DFT results

At the r2SCAN+rVV10 level, Y on the Hf sublattice at the 180° domain boundary on (010) in polar orthorhombic Hf0.5Zr0.5O2 (Pca2_1, No. 29) (tetragonal-preserving, in-register wall, planar cation ordering alternating along c, -2% biaxial strain normal to the polar direction, q=-1, defect at (0, 0, 0) in non-polar parent coordinates, wall area per defect 53 Å², wall migration with each O confined to its cation tetrahedron) (remark: not checked against measurements; the wall slides freely from some places; uncorrected for its images' field, which can attract the wall) shows a ΔE_barrier for the DW to pass the defect, overall, easier direction of 0.463 eV and an overall DW propagation barrier across the defect site (harder direction) of 0.563 eV.